tetragonal Pt2Si, Re_Si center, 1 in 8 by r2SCAN -> density of states within about 0.4 eV of the Fermi energy 0.320 states/eV per atom, spin polarization around the Fermi energy 10.62 %, total spin moment per cell 2.072 Bohr magnetons, largest single-site spin moment (m_max) 1.492 Bohr magnetons
Nb-W-Rh compound Nb14WRh (#65), C_i^0 center, 32-atom cell by r2SCAN -> density of states within about 0.4 eV of the Fermi energy 0.902 states/eV per atom
Sr (#229) by r2SCAN -> density of states within about 0.4 eV of the Fermi energy 1.462 states/eV per atom
Nb-W-Pt compound Nb6WPt (#139) by WC -> density of states within about 0.4 eV of the Fermi energy 0.809 states/eV per atom
Rh-Cu-Al compound Rh3CuAl4 (#47), Al_Cu^0 center, 32-atom cell by r2SCAN+SOC -> density of states within about 0.4 eV of the Fermi energy 0.299 states/eV per atom
Mg-Pt-Pd-Ga compound Mg3Pt2PdGa3 (#157), V_Pt^0 center, 27-atom cell by HSE06 -> density of states within about 0.4 eV of the Fermi energy 0.277 states/eV per atom
MgYZn4 (P6/mmm), neutral Mg interstitial, 36-atom cell by SCAN -> density of states within about 0.4 eV of the Fermi energy 0.428 states/eV per atom
Ti3B4 (C2/m) by LDA -> density of states within about 0.4 eV of the Fermi energy 0.424 states/eV per atom
A15 V3Ir, Au_Ir center, 1 in 8 by r2SCAN+rVV10 -> density of states within about 0.4 eV of the Fermi energy 0.805 states/eV per atom
strontium tin antimonide Sr2SnSb2 (#127) by HSE06 -> density of states within about 0.4 eV of the Fermi energy 0.466 states/eV per atom
C1 Hf2 N3 Nb2 (#123), V_C^0 center, 32-atom cell by HSE06 -> density of states within about 0.4 eV of the Fermi energy 0.325 states/eV per atom
C2 Hf1 N2 Ta1 Zr2 (#12) by HSE06 -> density of states within about 0.4 eV of the Fermi energy 0.246 states/eV per atom
hP12-WB2 (P63/mmc), Ir substituting for W, 1 in 16 by optPBE-vdW -> density of states within about 0.4 eV of the Fermi energy 0.280 states/eV per atom
niobium chromium telluride NbCrTe5 (#11) by LDA -> density of states within about 0.4 eV of the Fermi energy 0.397 states/eV per atom, spin polarization around the Fermi energy 25.79 %, largest single-site spin moment (m_max) 2.813 Bohr magnetons
Ca8PN4 (F-43m), C substituting for N, 25% C by HSE06 (remark: doubtful: the average over energy may be far from the value at the Fermi level itself, and can even change the other way) -> density of states within about 0.4 eV of the Fermi energy 0.403 states/eV per atom
Fe5Al8 (I-43m), Sc substituting for Fe (12-fold site), 1 in 10 by BEEF-vdW -> density of states within about 0.4 eV of the Fermi energy 0.615 states/eV per atom, spin polarization around the Fermi energy -39.65 %, total spin moment per cell 13.01 Bohr magnetons, largest single-site spin moment (m_max) 1.985 Bohr magnetons
ordered ScTe0.5S0.5 (#194), (11-20) facet, 3.8 Å film by PBEsol -> density of states within about 0.4 eV of the Fermi energy 0.760 states/eV per atom
lead tin mercury telluride PbSn2HgTe4 (#10) by PBEsol -> density of states within about 0.4 eV of the Fermi energy 0.358 states/eV per atom
Fe6 Ge2 Mn3 Si1 (#71) by PBEsol -> density of states within about 0.4 eV of the Fermi energy 0.830 states/eV per atom, spin polarization around the Fermi energy 80.12 %, G_VRH 73.17 GPa, Young's modulus (Voigt–Reuss–Hill average) 200.0 GPa, frequency of the highest optical mode at Γ in the computed cell 360.9 cm⁻¹, largest single-site spin moment (m_max) 2.513 Bohr magnetons
barium tantalum ruthenium oxide Ba2TaRuO6 (#225), Nb_Ta center, 1 in 4 by PBEsol -> density of states within about 0.4 eV of the Fermi energy 0.374 states/eV per atom, spin polarization around the Fermi energy -37.28 %, total spin moment per cell 3.805 Bohr magnetons, largest single-site spin moment (m_max) 0.632 Bohr magnetons
Hf-Pd-Ag compound HfPd2Ag (#123), Ag_Hf^0 center, 32-atom cell by r2SCAN+D3(BJ)-ATM+SOC -> density of states within about 0.4 eV of the Fermi energy 0.316 states/eV per atom
HfGa2-type TiAl2 by HSE06 -> density of states within about 0.4 eV of the Fermi energy 0.327 states/eV per atom
V3Pd2 (I4/mmm), neutral C interstitial, 25-atom cell by PBEsol -> density of states within about 0.4 eV of the Fermi energy 0.874 states/eV per atom
Ti-Cu-Al compound TiCu2Al (#225), As_Al center, 1 in 8 by HSE06 -> density of states within about 0.4 eV of the Fermi energy 0.349 states/eV per atom